- Au adatom on free-standing O-doped 1H-WS2 monolayer (one upper-face S replaced by O), adsorbed from below: r²SCAN+rVV10 Bader charge of Au -0.08 e, Hirshfeld moment of Au 0.68 μB, net spin moment 1 μB, shortest Au-S distance 2.32 Å
- Al3Sc (scandium trialuminide) [Pm-3m], Au diffusing by the vacancy mechanism, replacing aluminum, with an aluminum-site vacancy as its partner: r²SCAN Bader charge of Au (at the transition state) -2.14 e, magnetic moment of Au (at the transition state) 0.0 μB, relaxation volume (at the transition state) 5.0 Å³, shortest Au-Al distance (at the transition state) 2.47 Å, shortest Au-Sc distance (at the transition state) 2.87 Å
- Au single atom on pristine 1T-phase HfS2 monolayer, free-standing, where the atom settles on the sheet: r²SCAN+rVV10 Bader charge of Au 0.05 e, shortest Au-S distance 2.25 Å, shortest Au-Hf distance 2.75 Å
- MoSi2 (molybdenum disilicide) [I4/mmm], Au on the Mo site: r²SCAN Bader charge of Au -0.88 e, magnetic moment of Au 0.0 μB, relaxation volume 6.1 Å³, shortest Au-Si distance 2.69 Å, shortest Au-Mo distance 3.23 Å
- single Au atom on freestanding 1T-SnS2 monolayer with one S vacancy in the top S layer, adsorbed from above: r²SCAN+rVV10 Bader charge of Au -0.40 e, shortest Au-Sn distance 2.74 Å
- additional gold atom in the amorphous Zr61Ni39 matrix, seeded in the largest open-volume sites and relaxed, site-averaged: r²SCAN (remark: a learned potential made the glass) Bader charge of Au (at rest) -1.71 e, Bader volume of Au (at rest) 25.7 Å³, magnetic moment of Au (at rest) 0.0 μB, distance from Au to its nearest atom (at rest) 2.66 Å
- additional gold atom in the amorphous Ta75Si25 matrix, seeded in the largest open-volume sites and relaxed, site-averaged: r²SCAN (remark: a learned potential made the glass) Bader charge of Au (at the easiest hop's saddle) -1.47 e, Bader volume of Au (at the easiest hop's saddle) 21.5 Å³, magnetic moment of Au (at the easiest hop's saddle) 0.0 μB, distance from Au to its nearest atom (at the easiest hop's saddle) 2.47 Å
- one gold atom on an unsupported 1H-phase MoSe2 monolayer with one selenium vacancy on the upper side, adsorbed from below: r²SCAN+rVV10 Bader charge of Au -0.07 e, Hirshfeld moment of Au 0.50 μB, net spin moment 1 μB, shortest Au-Se distance 2.77 Å
- HfN (hafnium nitride) [Fm-3m], Au diffusing by the vacancy mechanism, replacing hafnium, with a hafnium-site vacancy as its partner: r²SCAN Bader charge of Au (in the lowest state) 0.13 e, magnetic moment of Au (in the lowest state) 0.0 μB, relaxation volume (in the lowest state) 5.7 Å³, shortest Au-N distance (in the lowest state) 1.96 Å
- lone gold (Au) atom on free-standing pristine monolayer 1H-WSe2, lattice stretched 4% in both in-plane directions, where the atom settles on the sheet: r²SCAN+rVV10 Bader charge of Au -0.09 e, Hirshfeld moment of Au 0.54 μB, net spin moment 1 μB, shortest Au-Se distance 2.81 Å
- Au_W in a-WN, mean value over the sites sampled: r²SCAN (remark: a learned potential made the glass) Bader charge of Au 0.03 e, Bader volume of Au 17.7 Å³, magnetic moment of Au 0.0 μB, distance from Au to its nearest atom 2.17 Å
- additional gold atom in the amorphous Cu50Ta50 matrix, seeded in the largest open-volume sites and relaxed, site-averaged: r²SCAN (remark: a learned potential made the glass) Bader charge of Au (at the easiest hop's saddle) -1.06 e, Bader volume of Au (at the easiest hop's saddle) 20.4 Å³, magnetic moment of Au (at the easiest hop's saddle) 0.0 μB, distance from Au to its nearest atom (at the easiest hop's saddle) 2.46 Å
- W (tungsten) [Im-3m], Au_W at the (112) CTB: r²SCAN Bader charge of Au (on the site nearest the fault plane) -1.06 e, distance from Au to its nearest atom (on the site nearest the fault plane) 2.779 Å, Bader charge of Au (far from the fault) -1.06 e, distance from Au to its nearest atom (far from the fault) 2.796 Å, relaxation volume (far from the fault) 1.4 Å³
- Ta2N (ditantalum nitride) [P-31m], Au diffusing by the vacancy mechanism, replacing tantalum, with a tantalum-site vacancy as its partner: r²SCAN Bader charge of Au (at the transition state) -0.67 e, magnetic moment of Au (at the transition state) 0.0 μB, relaxation volume (at the transition state) 2.8 Å³, shortest Au-N distance (at the transition state) 2.44 Å, shortest Au-Ta distance (at the transition state) 2.72 Å
- Au_Pd in a-Pd78Cu6Si16, mean value over the sites sampled: r²SCAN (remark: a learned potential made the glass) Bader charge of Au -0.33 e, Bader volume of Au 18.1 Å³, magnetic moment of Au 0.0 μB, distance from Au to its nearest atom 2.53 Å
- TiC (titanium carbide) [Fm-3m], Au interstitial migration: r²SCAN Bader charge of Au (at the transition state) -0.23 e, magnetic moment of Au (at the transition state) 0.0 μB, relaxation volume (at the transition state) 29.2 Å³, shortest Au-C distance (at the transition state) 1.93 Å, shortest Au-Ti distance (at the transition state) 2.26 Å